Calculated properties

Calculations on an In atom (bonded to 6 O; 4.00 Å from the defect) at an O vacancy holding one H (charge -1; as H on metal; the missing O was bonded to 2 In and 1 Ga; nearest metals In at 2.0 Å, In at 2.0 Å, In at 3.4 Å, In at 3.4 Å and In at 3.5 Å) in amorphous In-Ga oxide (In:Ga = 3:1) with r2SCAN (remark: such values missed their lab check, which had only other elements; a learned potential made the glass; metals trap two of the electrons, and in HSE06 such forms are almost never as stable as charge +1) yield a nuclear quadrupole interaction constant C_Q(¹¹⁵In) of 200 MHz and a η_Q of 0.57.
Calculations on Hf0.5Zr0.5O2 in the tetragonal P42/nmc phase with 12.5% titanium substitution on the cation sublattice (polar-phase (001) in-plane lattice, ε_∥ = 0%, this phase in its lowest-energy epitaxial orientation, single quasirandom Hf14Zr14Ti4O64 supercell) with r²SCAN+rVV10 (remark: the tetragonal cell is distorted, and is tetragonal only on average) yield a Ti effective coordination number of 4.7, an average bond length of Ti of 1.908 Å, a Hf effective coordination number of 6.3, an average bond length of Hf of 2.111 Å, a Zr effective coordination number of 6.6 and an average bond length of Zr of 2.139 Å.
With rev-vdW-DF2, we obtain for an ordered monolayer of the aminosilane C15H35NOSi (O-H* + R-SiMe2(NMe2) → O-SiMe2R* + HNMe2, R = 11-hydroxyundecyl) on α-SiO2(0001) (quartz) bearing 9.7 geminal Si-OH groups per nm² (surface density 1.95 molecules per nm², 2 in each cell) (remark: this kind of calculation missed its lab check; such tilts were far too large) a tail tilt ⟨θ⟩ from the surface normal of 66 °.
Calculations on a gain peak (mostly the O-H stretch of weakly hydrogen-bonded OH bonded to two Al; the lower in wavenumber of 2 such) in the infrared difference spectrum (after less before, reacting groups only, field normal to the surface, 20 cm-1 line width) of the step O-H* + MoOCl4 → O-MoOCl3* + HCl on surface-hydroxylated α-Al2O3(0001) with bridge-bonded OH at an areal density of 15.3 nm⁻² (cell area 1.4 nm²) with r²SCAN+rVV10 (remark: not checked against measurements; the product may have lower forms) yield an IR intensity gain per cell, expressed as a single line of equal peak height of 78 km/mol.
Calculations on a 4-atom Al cluster on the bare, p(2×2)-reconstructed Ge(100) surface with buckled dimers (unreacted with the surface) with PBEsol (remark: the same calculation in r2SCAN+rVV10 missed its lab check; an atom lies within the surface) yield an energy of the heaped or upright form less the flat-lying form of 0.98 eV.
Calculations on zincblende GaN doped with O on 6.25% of anion sites and compensated by vacancies on 2.08% of cation sites (Ga47N45O3 supercell, cell shape and volume relaxed to zero stress) with r²SCAN+rVV10 (remark: not checked against measurements) yield an energy referenced to the wurtzite polymorph of 16.0 meV per formula unit.
With r²SCAN ΔSCF on r²SCAN+rVV10 geometries, we obtain for a C atom (bonded to 3 H and C) of intact adsorbed acetic acid on clean (10-10)-oriented AlN surface (adsorption density 1.08 nm⁻²) (remark: not checked against measurements; at best metastable, as a reacted form is lower) a C 1s BE shift (reference: C attached to C and 3 H in AcOH vapor) of -2.70 eV, a C 1s BE shift due to initial-state effects (ref. C bound to 3 H and C in AcOH vapour) of -1.10 eV and a final-state contribution to the C 1s core-level shift relative to C bonded to 3 H and C in gas-phase AcOH of -1.60 eV.
With HSE06, we obtain for Au on C's site in 4H-SiC (space group P63mc) (on the 2b site with 4 Si neighbours at a mean 1.88 Å) a zero-phonon line for hole capture in charge state +1 of 1.57 eV, a Franck–Condon relaxation energy on hole trapping by the +1 charge state of 0.28 eV, an avg. phonon energy (h⁺ capture at q = +1) of 78 meV, a HR factor S, lower limit (h⁺ capture, charge state +1) of 3.6, a classical energy barrier for hole capture by multiphonon emission at charge +1 of 1.49 eV and a PL peak position for radiative hole capture by the +1 charge state of 1.29 eV.
Calculations on an O3≡Ge• dangling bond near the GeO2/Ge(111) interface (5.9 Å into the amorphous GeO2 from interface 2, total charge 0, reaction: Ge• + H2 → Ge-H + H) with r²SCAN+rVV10 (remark: one path at one site in one model; not checked against measurements) yield an E_a (forward) of 1.05 eV, a reverse barrier of 0.07 eV and a ΔE = E_final − E_initial of 0.98 eV.
Calculations on Ir(cyclo[CCHCHCHCH])(cod)* → Ir(cod)* + cyclo[CCHCHCHCH]* on Ir(111) (cod: 1,5-cyclooctadiene) with r²SCAN+rVV10//rev-vdW-DF2 (remark: this method puts whole depositions too far uphill) yield a reaction energy with each species adsorbed separately of 0.52 eV.
Calculations on Zr_W in a-WN (average over sites) with r2SCAN (remark: a learned potential made the glass) yield a Bader charge of Zr of 1.98 e, a Bader volume of Zr of 11.6 Å³, an atomic magnetic moment of Zr of 0.0 μB and a NN distance around Zr of 2.14 Å.
With harmonic transition-state theory on RPBE//rev-vdW-DF2, we obtain for the reaction NbF5* + SiCl3* → NbF4* + SiCl3F* on Si-terminated NbSi2(10-12) (remark: further bonds break past the saddle) a base-10 logarithm of the per-site forward rate constant in s⁻¹ at 200 °C and unit coverages of 10.6, a base-10 logarithm of the per-site forward rate constant in s⁻¹ at 300 °C and unit coverages of 11.0, a base-10 logarithm of the per-site forward rate constant in s⁻¹ at 400 °C and unit coverages of 11.4 and a log10 k_b (s⁻¹ per site, unit coverages) at 300 °C of 0.5.
With transition-state theory on r²SCAN+rVV10, we obtain for the reaction O-[C3H9Si]* + Hf(MeCp)2Me(OMe) → O-Hf(MeCp)2(OMe)* + [C3H9Si]Me (Hf(MeCp)2Me(OMe) = methoxo(methyl)bis(methylcyclopentadienyl)hafnium) at a full inhibitor layer of (dimethylamino)trimethylsilane (bound by SiMe3(NMe2) + H* → SiC3H9* + C2H7N; 2.5 per nm²), less one molecule per cell, on amorphous HfO2 with 6.7 OH per nm² (1.19 nm² cell, gas at 10 Pa) (remark: not checked against measurements; an unconfirmed saddle; one patch of a glass that a learned potential made; with estimated vibrations) a lg(r_net / s⁻¹) per site, competing pathways excluded, T = 150 °C of -28.8, a lg(r_net / s⁻¹) per site, competing pathways excluded, T = 250 °C of -24.3 and a lg(r_net / s⁻¹) per site, competing pathways excluded, T = 350 °C of -21.3.
Calculations on RhF2⁻ formation by electron attachment to gas-phase RhF2Cl with loss of a neutral chlorine atom with PBE0-D3(BJ)//ωB97X-D3(BJ) (remark: not checked against measurements) yield a 0 K thermochemical limit for the reaction of -0.33 eV.
With r²SCAN with semicore states, we obtain for an O atom (bonded to 1 Ga and 2 Zn at 1.87 to 1.91 Å) in non-crystalline In–Ga–Zn oxide with [In]:[Ga]:[Zn] = 1:3:2 (sample 5, generated by quenching, no defect introduced) (remark: such values missed their lab check; a learned potential made the glass) a ¹⁷O NMR quadrupolar coupling parameter C_Q of 4.85 MHz.
Calculations on an O vacancy (charge +1; the missing O was bonded to 3 Ga and 1 Zn; nearest metals Ga at 1.7 Å, Ga at 2.1 Å, Ga at 2.1 Å, Zn at 2.7 Å and Ga at 3.5 Å) in amorphous Ga-Zn-O with Ga:Zn = 5:1 with r2SCAN (remark: not checked against measurements; a learned potential made the glass; this form is never the stable one in HSE06) yield a square root of the second central moment of the full EPR spectrum due to In, Ga and H hyperfine interactions of 63.7 mT, a root-mean-square width of the entire electron spin resonance spectrum arising from indium, gallium and hydrogen hyperfine interactions (neglecting the nucleus that broadens it most) of 9.4 mT and a PR_spin (fraction of cell, ≈170 atoms) of 0.044.
With r²SCAN+rVV10, we obtain for the reaction SiCl2(g) + Cl* → SiCl3* (insertion in a surface bond) at a surface Si atom on Cl-covered Si(111) (1.15 nm² surface cell) (remark: not checked against measurements) an activation barrier from the adsorbed state of 0.88 eV, an E_TS relative to separated reactants of 0.61 eV, a reverse barrier of 1.53 eV and an energetic span of the reaction path (largest rise from any state to a later one) of 0.88 eV.
With rev-vdW-DF2, we obtain for Cu on Ga's site in free-standing monolayer GaS (remark: a lower bound, as the guest's own compounds aren't counted; not checked against measurements) a formation energy of the neutral defect, Ga-rich, relative to face-centred cubic Cu of 1.70 eV and a formation energy of the neutral defect, S-rich, relative to face-centred cubic Cu of 0.42 eV.
Calculations on gaseous InCl(OH) (name: chloro(hydroxo)indium) with binary-encounter-Bethe (BEB) theory on Hartree-Fock orbitals with an ωB97M-V threshold (remark: not checked against measurements) yield an electron-impact ionization rate constant (Maxwellian EEDF, T_e = 2 eV) of 2.3e-16 m³/s, an electron-impact ionization rate constant (Maxwellian EEDF, T_e = 3 eV) of 1.8e-15 m³/s, an electron-impact ionization rate constant (Maxwellian EEDF, T_e = 5 eV) of 1.2e-14 m³/s and an electron-impact ionization rate constant (Maxwellian EEDF, T_e = 10 eV) of 6e-14 m³/s.
Calculations on Se_As at the ESF on the (111) plane in cubic GaAs (gallium arsenide) (space group No. 216) (net charge +1, measured from its energy in the bulk on whichever side of the polar fault is lower in energy) with HSE06 on r²SCAN geometries (VASP) (remark: not checked against measurements; uncertain by about 0.005 eV from the potential step across the fault) yield a site energy at 1.2 Å from the fault center toward the cation face (cubic stacking) of -0.003 eV, an E_site (hexagonal stacking, 2.0 Å from the fault midplane toward the anion face) of -0.021 eV and a site energy at 4.5 Å from the fault center toward the cation face (hexagonal stacking) of -0.022 eV.
With r2SCAN, we obtain for polar orthorhombic HfO2 (space group 29) with a cation-site Ce fraction of 3.12% (mechanically free, single Hf31CeO64 SQS, monodomain, long axis as 1, polarization as 3, sign of P taken from the fluorite reference) (remark: not checked against measurements) an elastic constant C44 of 96 GPa, an elastic constant C55 of 91 GPa and an elastic constant C66 of 133 GPa.
Calculations on gaseous Fe(PF3) (name: (trifluorophosphine)iron) with PBE0-D3(BJ)//ωB97X-D3(BJ) (remark: not checked against measurements; a ground state's spin is unsure) yield a first vertical ionization energy of 6.71 eV, an adiabatic ionisation energy of 6.58 eV, a vertical electron affinity (VEA) of 0.75 eV and an adiabatic electron affinity (EA_a) of 0.92 eV.
Calculations on an O atom (bonded to 3 Ga; 3.68 Å from the defect) at an O vacancy holding two H (charge +2; as one H on metal and a hydroxyl; the missing O was bonded to 2 Ga and 2 Zn; nearest metals Ga at 1.8 Å, Zn at 2.6 Å, Zn at 2.9 Å, Ga at 3.0 Å and Zn at 3.1 Å) in amorphous Ga-Zn-O with Ga:Zn = 1:1 with r2SCAN (remark: not checked against measurements; a learned potential made the glass; without the cell's charged background, about 0.2 eV higher per unit of positive charge; with the core hole its sign may differ) yield an O 1s binding energy shift without final-state effects, relative to the O average in the defect-free film of 0.36 eV and an initial-state oxygen 1s core-electron binding energy minus that of the same atom without the defect of 0.11 eV.
Calculations on gaseous TiCp(OMe)3⁺ (doublet, cation of: (cyclopentadienyl)trimethoxotitanium) with ωB97X-D3(BJ) yield a Hirshfeld partial charge on titanium of 0.62 e, a q_Hirshfeld(Cp) of 0.52 e, a lowest Hirshfeld charge on a single methoxo ligand of -0.05 e, a max. Hirshfeld charge per OMe ligand of -0.04 e, an unpaired spin population on titanium from Hirshfeld analysis of -0.01 and a Hirshfeld spin population on the Cp ligand of 0.89.
Calculations on C6H6(ads) on TiSi(210) (Si-term., b < c < a) with optB88-vdW//rev-vdW-DF2 (remark: the same calculation in rev-vdW-DF2 missed its lab check on binding energies) yield a harmonic Gibbs free energy of adsorption at 10 Pa and 200 °C of 0.40 eV, a harmonic Gibbs free energy of adsorption at 10 Pa and 300 °C of 0.62 eV and a harmonic Gibbs free energy of adsorption at 10 Pa and 400 °C of 0.84 eV.
Calculations on gaseous ZnCl(Me-amd)⁺ (doublet, cation of: chloro(N,N'-dimethylacetamidinato)zinc) with ωB97X-D3(BJ) yield an energy of zero-point vibrations of 3.577 eV.
With r2SCAN, we obtain for the point defect K_Si in α-silicon nitride (space group No. 159) (6c Wyckoff site, 4 N neighbors, mean distance 1.74 Å) a minimum K–N interatomic distance in charge state 0 of 2.49 Å, a displacement of K from the lattice site in charge state 0 of 2.39 Å, a minimum K–N interatomic distance in charge state -1 of 2.49 Å, a displacement of K from the lattice site in charge state -1 of 2.32 Å, a minimum K–N interatomic distance in charge state -2 of 2.51 Å and a displacement of K from the lattice site in charge state -2 of 2.27 Å.
Calculations on an ordered monolayer of the phosphonic acid C18H39O3P (R-PO(OH)2 → RPO3H* + ½ H2, R = octadecyl) on pristine (111) facet of Ag (surface density 3.97 molecules per nm², 2 in each cell) with optB88-vdW on rev-vdW-DF2 geometries (remark: this kind of calculation missed its lab check; such changes were mostly too negative; noisy by about 0.05 eV) yield a coating-induced work function change of -0.57 eV.
With optB88-vdW//rev-vdW-DF2, we obtain for the reaction Ir(acac)3* + H* → Ir(acac)2* + Hacac* on Si-terminated IrSi(011) (axes b < a < c) (Hacac: acetylacetone (enol), acac: acetylacetonate) (remark: the same calculation in rev-vdW-DF2 missed its lab check; only an estimate, as no saddle converged) an activation barrier from reactants adsorbed at infinite separation of 1.84 eV.
With ωB97M-V//ωB97X-D3(BJ), we obtain for an intermediate of the gas-phase ligand exchange MoOCl4 + AlI3 → MoOCl3I + AlClI2 (singlet, with both the old and the new bonds) (remark: not checked against measurements) an enthalpy at 298 K with respect to the infinitely separated reactants of -71.7 kJ/mol.
With r²SCAN ΔSCF on r²SCAN+rVV10 geometries, we obtain for a C atom (in CH3In; bonded to 3 H and In) of reacted InMe3 (split into CH3In (on Mo) and 2 × CH3 (on Mo)) on pristine molybdenum (110) substrate (adsorption density 0.89 nm⁻²) (remark: not checked against measurements; other products may be lower) an initial-state part of the C 1s shift (relative to C bonded to 3 H and In in gaseous InMe3, after adding the adsorbate-free surface's work function) of 0.88 eV.
Calculations on an O atom (bonded to 2 Ga and 1 Zn; 2.70 Å from the defect) at interstitial H (charge +1; as a hydroxyl; nearest metals Zn at 2.4 Å, Zn at 2.5 Å, In at 2.7 Å, Ga at 2.7 Å and Zn at 2.8 Å) in a-InGaZnO4 model prepared by cooling at 3 K/ps with r2SCAN (remark: such values missed their lab check; a learned potential made the glass; includes a lasting rearrangement of the glass) yield a ¹⁷O NMR quadrupolar coupling parameter C_Q of 5.47 MHz and a η_Q of 0.80.